Simulation summary

reactant complex of the gas-phase reaction Al(CH3CH(CH3)O)(CH3)2 + Si(CH3)(OSiH3)3 → Al(CH3)3 + Si(OSiH3)3(OCH(CH3)2), singlet; second reactant: a molecular model of a methyl; surface modeled: a low-k organosilicate by ωB97X-D3(BJ) -> Al-O internuclear distance for the bond broken in going from reactants to products 1.82 angstrom, MBO of the Al–O bond that breaks in the reaction 0.66, Si-C internuclear distance for the bond broken in going from reactants to products 1.86 angstrom, MBO of the Si–C bond that breaks in the reaction 1.20, distance between the Al and C atoms that become bonded in the reaction 3.91 angstrom, Mayer bond order of the new Al–C bond made by the reaction 0.00
an intermediate of the gas-phase ligand exchange Ta(CH3O)5 + AlH3 → TaH(CH3O)4 + AlH2(CH3O), singlet, with both the old and the new bonds by ωB97X-D3(BJ) -> distance between the Al and O atoms that become bonded in the reaction 1.83 angstrom, Mayer bond order of the new Al–O bond made by the reaction 0.68
gas-phase reaction Al(CH3CH(CH3)O)(CH3)2 + SiCl(OSiH3)3 → Al(CH3)2Cl + Si(OSiH3)3(OCH(CH3)2), second reactant: a molecular model of a chloride; surface modeled: silica by ωB97X-D3(BJ) -> Al–O interatomic distance for the bond that reacts in the first reactant 1.70 angstrom, Al-O Mayer BO (reacting bond, reactant 1) 1.14, first reactant's Hirshfeld charge on aluminum 0.61 e, length of the silicon–chlorine bond that reacts in the second reactant 2.06 angstrom, Mayer bond order of the second reactant's reacting silicon–chlorine bond 1.12, Hirshfeld partial charge on Si at the reaction site of the second reactant 0.57 e
transition state of the gas-phase ligand exchange Ir(acac)(CO)2 + AlH3 → IrH(CO)2 + AlH2(acac), singlet path, step 2 of 2; acac: acetylacetonate by ωB97X-D3(BJ) -> distance between the Al and O atoms that become bonded in the reaction 1.85 angstrom, Mayer bond order of the new Al–O bond made by the reaction 0.84
gas-phase reaction Al(CH3)3 + Si(OH)(OSiH3)3 → Al(OSi(OSiH3)3)(CH3)2 + CH4, second reactant: a molecular model of a lone silanol; surface modeled: silica by ωB97X-D3(BJ) (remark: the new group bends back onto the metal, which a surface may not allow) -> r_Al–O (new bond in product 1) 1.73 angstrom, Mayer's bond order for the new aluminum-oxygen bond in the first-listed product 1.01, Hirshfeld atomic charge of aluminum in product 1 0.56 e
first transition state in the aqueous cleavage of the Al-O bond of Al(OH)2(H2O)-OSi(OH)3 (a cluster model of a silicate of Al) by HF2⁻, 3 further explicit waters, etchant at 1 mol/L, a path on which the metal first binds the new group; at this point: Al-F forms and H transfer by B3LYP-D4/C-PCM -> Al–O distance to the leaving group 1.729 angstrom, absolute value of the imaginary frequency 81 cm⁻¹, interatomic distance r(Al-F) for the developing bond 2.635 angstrom, entering group–reaction centre–leaving group angle 81 deg
the first transition state in the aqueous cleavage of the Al-O bond of AlF2(H2O)-OAl(OH)2(H2O) (a cluster model of Al2O3) by HCl, 3 further explicit waters, etchant at 1 mol/L, its parts already together, a path on which the metal first binds the new group; at this point: Al-Cl forms by B3LYP-D4/C-PCM -> Al–O distance to the leaving group 1.855 angstrom, absolute value of the imaginary frequency 60 cm⁻¹, interatomic distance r(Al-Cl) for the developing bond 3.087 angstrom, entering group–reaction centre–leaving group angle 67 deg
intermediate of the gas-phase ligand exchange Rh(acac)(cod) + Al(CH3)3 → Rh(CH3)(cod) + Al(acac)(CH3)2, singlet, with both the old and the new bonds; acac: acetylacetonate, cod: 1,5-cyclooctadiene by ωB97X-D3(BJ) -> distance between the Al and O atoms that become bonded in the reaction 1.85 angstrom, Mayer bond order of the new Al–O bond made by the reaction 0.66
the transition state of the gas-phase ligand exchange Pt(acac)2 + Al(CH3)3 → Pt(acac)(CH3) + Al(acac)(CH3)2, singlet path; acac: acetylacetonate by ωB97X-D3(BJ) -> Al···O separation in the nascent bond 2.38 angstrom, Mayer bond order (MBO) of the Al–O bond being formed 0.32
the reactant complex of the gas-phase ligand exchange Pt(acac)2 + AlH3 → PtH(acac) + AlH2(acac), singlet; acac: acetylacetonate by ωB97X-D3(BJ) -> distance between the Al and O atoms that become bonded in the reaction 2.00 angstrom, Mayer bond order of the new Al–O bond made by the reaction 0.40
the reactant complex of the gas-phase ligand exchange Al(CH3CH(CH3)O)(CH3)2 + Zn(C2H5)2 → Al(C2H5)(CH3)2 + Zn(CH3CH(CH3)O)(C2H5), singlet by ωB97X-D3(BJ) -> Al-O internuclear distance for the bond broken in going from reactants to products 1.73 angstrom, MBO of the Al–O bond that breaks in the reaction 0.88, Zn-C internuclear distance for the bond broken in going from reactants to products 1.99 angstrom, MBO of the Zn–C bond that breaks in the reaction 0.93, distance between the Al and C atoms that become bonded in the reaction 3.34 angstrom, Mayer bond order of the new Al–C bond made by the reaction 0.00
second transition state in the aqueous cleavage of the Al-O bond of [Al(OH)3-OSi(OH)3]⁻ (a cluster model of a silicate of Al) by HCl, 3 further explicit waters, etchant at 1 mol/L, its parts already together, a path on which the metal first binds the new group; at this point: Al-O breaks by B3LYP-D4/C-PCM -> Al–O distance to the leaving group 2.594 angstrom, absolute value of the imaginary frequency 79 cm⁻¹